optB86b-vdW predicts that thorium cobalt silicide (ThCoSi3) (I4mm, tetragonal) has a calculated band gap of 0.0 eV.